Simulation summary

compound; symmetry; system; method; remark; result
In2CuPtTi2; P-6m2, No. 187; -; MACE-MPA-0 (machine-learned potential); -; "shear modulus (Hill average) 36.09 GPa; Young's modulus (Hill average) 97.72 GPa; elastic constant C11 203.1 GPa; elastic constant C12 126.7 GPa; elastic constant C13 58.34 GPa; elastic constant C33 148.9 GPa"
In2Pt6N; Fm-3m, No. 225; -; HSE06; -; formation energy 0.0 eV per atom
CdZnMg2Se4; Cm, No. 8; -; LDA; -; volume 25 Å³ per atom
Mo2PtAg; Pmm2; -; HSE06; doubtful: it includes the strain energy of another functional's geometry; formation energy 0.2 eV per atom
Cs2LaBiSe4; P2/m; -; r2SCAN; without LO-TO splitting; highest zone-center phonon 161 cm⁻¹
ZnPd2Y; Fm-3m, No. 225; -; LDA; -; volume 17 Å³ per atom
CuZn2Pd5; I4/mmm, No. 139; -; BEEF-vdW; -; volume 15 Å³ per atom
LaZn4; I4/mmm, No. 139; -; vdW-DF-C09; -; density of states within about 0.2 eV of the Fermi level 0.315 states/eV per atom
SnIn2Al2O8; C2/m, No. 12; -; PBEsol; -; electron effective mass 0.29 electron masses
In2ScYN4; I4/mmm, No. 139; -; PBEsol; -; "shear modulus (Hill average) 113.3 GPa; Young's modulus (Hill average) 280.6 GPa; elastic constant C11 314.6 GPa; elastic constant C12 105.6 GPa; elastic constant C13 114.7 GPa; elastic constant C33 311.6 GPa"
AuSr2As; R3m, No. 160; -; PBEsol; doubtful: the gap is so narrow that the bands may be inverted; hole mass (harmonic mean over directions) 1.294 m_e
InAl2Co6Hf3; Immm, No. 71; -; MACE-MPA-0 (machine-learned potential); -; formation energy -0.5 eV per atom
GaNaH; R-3m, No. 166; -; LDA; doubtful: it includes the strain energy of another functional's geometry; formation energy -0.2 eV per atom
Sr3ZnN2O; P4/mmm; -; r2SCAN; -; volume 19 Å³ per atom
SnCd2SiP4; I-4, No. 82; (110) plane strained biaxially by +2.4%, remaining dimensions unchanged; r²SCAN+SOC; -; calculated band gap 1.3 eV
PtNiSc2Sb2; P-4m2, No. 115; -; r2SCAN; -; "density 8.063 g/cm³; mean distance to the nearest neighbour 2.672 Å; mean distance from Pt to its 8 nearest neighbours 2.733 Å; mean distance from Ni to its 8 nearest neighbours 2.664 Å"
Sr2RaSe3; P-3m1, No. 164; biaxially strained by +1% in the (11-20) plane; HSE06; -; calculated band gap 3.0 eV
CaSc2Te3; P-3m1; -; vdW-DF-C09; -; formation energy -1.4 eV per atom
Al3RhZr3Ge2; P-62m, No. 189; -; PBEsol; -; formation energy -0.8 eV per atom
PbSnS4; P3m1, No. 156; 1:1 superlattice; PET-OMAD-S+D3(BJ) (machine-learned potential); -; volume 21 Å³ per atom
Cd5Mg2STe6; R3m, No. 160; biaxially strained by +2.4% in the (0001) plane; PBEsol; without LO-TO splitting; highest zone-center phonon 352 cm⁻¹
hexagonal Mn3Ge; P63/mmc, No. 194; -; PET-OMat-S (machine-learned potential); without LO-TO splitting; highest zone-center phonon 295 cm⁻¹
AlSc3N4; C2/m, No. 12; biaxially strained by +0.75% in the (001) plane; PBEsol on HSE06 bands+SOC; -; "electron mobility at 300 K (mean over directions) 540.3 cm²/(V s); electron mobility at 300 K (in the strained plane, on average) 679.7 cm²/(V s); electron mobility at 300 K (normal to the strained plane) 261.3 cm²/(V s); hole mobility at 300 K (mean over directions) 299.0 cm²/(V s); hole mobility at 300 K (in the strained plane, on average) 238.7 cm²/(V s); hole mobility at 300 K (normal to the strained plane) 419.8 cm²/(V s)"
Al3Ir2Mg; P4/mmm, No. 123; -; HSE06; -; calculated band gap 0.0 eV
Y3GaSe2; C2/m; -; HSE06; -; density of states within about 0.4 eV of the Fermi level 0.193 states/eV per atom
Ta3TiSi2; Fmm2, No. 42; biaxially strained by +1% in the (001) plane; PET-OMat-S (machine-learned potential); without LO-TO splitting; highest zone-center phonon 402 cm⁻¹
Bi2N; R-3m, No. 166; -; rVV10; -; "elastic constant C33 78.13 GPa; elastic constant C44 10.04 GPa; Poisson's ratio (Hill average) 0.369; longitudinal speed of sound in a polycrystal 2.811 km/s; transverse speed of sound in a polycrystal 1.280 km/s; elastic Debye temperature 151.5 K"
SnCu4Ag; F-43m, No. 216; -; LDA; -; bulk modulus 149 GPa
ZrSiC2; R3m; -; PBEsol; -; lowest optical phonon at the zone centre (negative if imaginary) 128.7 cm⁻¹
MgCd2S2Te; I-4m2, No. 119; -; PBEsol; -; bulk modulus 52 GPa
Nb3MoO6; R3; -; PBEsol; -; lowest optical phonon at the zone centre (negative if imaginary) 104.5 cm⁻¹
PdMg2; I4/mmm, No. 139; -; HSE06; -; volume 18 Å³ per atom